First-principles data

β-Si₃N₄(0001) with NH₂ at 6.0 × 10¹⁴ cm⁻² and NH at 6.0 × 10¹⁴ cm⁻², reaction N-H* + B(NMe2)3 → N-B(NMe2)2* + HNMe2 (first ligand exchange), 1.50 nm² cell
functional: rev-vdW-DF2//r2SCAN+rVV10
remark: not checked against measurements
adsorption energy before reaction (negative if bound): -0.70 eV
reaction energy (from the separated reactants to the separated products): 0.03 eV
reaction energy (from the separated reactants to the adsorbed products, before desorption): -0.29 eV
desorption energy of the gaseous product: 0.32 eV